Simulation summary

crystal	space group	case	functional	remark	result
MoW3Te8	Pm	-	rVV10	-	N(E) within ~0.4 eV of E_F 0.305 states/eV per atom
C12H24N2S2	P-1, #2	-	r²SCAN+D3(BJ)-ATM+SOC	-	average electron effective mass 3.55 m0
V2O5 (vanadium pentoxide)	Pbam, #55	strained +3% in shear between [010] and [001]	r2SCAN	-	elastic strain energy 1.415 meV atom⁻¹; shear stress τ 1.120 GPa
SrLaN	P4/nmm, #129	-	optB88-vdW	-	average volume per atom 29 Å³ per atom
InGa6As7	R3m	-2.4% biaxial strain in the (0001) plane, other dimensions held	HSE06	-	mean distance to the closest neighbouring atom 2.434 Å; minimum first-shell coordination distance d_min of As 2.422 Å; largest As–ligand distance in the first coordination shell 2.605 Å
Nd2CuO4 (neodymium cuprate)	I4/mmm, #139	under an applied pressure of 1.5 GPa	PBEsol+DMFT	4f levels left out	calculated bandgap 0.0 eV
TaCu2	I4/mmm, #139	-	r2SCAN	-	E_f 0.1 eV/atom
NbW2S3Te3	Cm, #8	-	HSE06+D3(BJ)	doubtful: it includes the strain energy of another functional's geometry	E_f -0.6 eV/atom
CdPb4SSe4	I4/m, #87	-	r2SCAN	-	hole effective mass (harmonic mean over directions) 0.263 m0
Ga5N2PSb2	R3m	at 2.5 GPa	BEEF-vdW	-	N(E) within ~0.2 eV of E_F 0.162 states/eV per atom
Ba3As2S8	P-3m1, #164	-	HSE06	-	calculated bandgap 2.3 eV
CdPb4S3Se2	I4/mmm	-	HSE06	-	crystal density 7.350 g cm⁻³; mean distance to the closest neighbouring atom 2.766 Å; cell parameter a 4.267 Å; c lattice constant 29.67 Å; mean bond length between the Cd site and its 2 nearest neighbours 2.577 Å
Pb2FeSbO6	Fm-3m	-	LAK	not the ground state	largest atomic spin magnetic moment 4.170 Bohr magnetons
O	Cmme	-	HSE06+D3	-	calculated bandgap 2.1 eV
Ba2PVN4	P4mm, #99	-	SevenNet-l3i5 (machine-learned potential)	-	lowest zone-center optical phonon frequency (negative if imaginary) -510.8 cm^-1
AuGeSb	F-43m	-	r2SCAN	-	N(E) within ~0.2 eV of E_F 0.251 states/eV per atom; Fermi-surface average of v_F 7.705 10⁵ m/s; polycrystalline shear modulus in the Voigt-Reuss-Hill approximation 16.37 GPa; polycrystalline Young's modulus (Hill) 46.16 GPa; elastic tensor component C11 118.5 GPa; elastic tensor component C12 69.18 GPa
TaW2Mo8	C2/m	-	HSE06	-	E_f -0.1 eV/atom
HoSCl	Pmmn, #59	+0.75% axial strain in the [001] direction	HSE06+D3(BJ)	doubtful: the run may have ended in a false, metastable or unconverged electronic or spin state	largest atomic spin magnetic moment 3.949 Bohr magnetons
CsLiFeS2	Cmme, #67	parallel spins	PBEsol	-	calculated bandgap 0.2 eV
KScBi2O6	R3	-	HSE06	-	E_f -1.7 eV/atom
Ca2MgTl4Al2	P-1, #2	-	r2SCAN	-	N(E) within ~0.4 eV of E_F 0.381 states/eV per atom
Cu2GaScO4	P-3m1, #164	lattice fixed to that of Cu2GaAlO4	PBEsol	-	mean distance to the closest neighbouring atom 1.836 Å; mean bond length between the Sc site and its 6 nearest neighbours 2.013 Å
Fe5PtPd4	Cmmm, #65	-	SCAN+rVV10	-	calculated bandgap 0.0 eV
Sc2GeN	P6_3/mmc, #194	-	vdW-DF2	doubtful: it includes the strain energy of another functional's geometry	E_f -1.4 eV/atom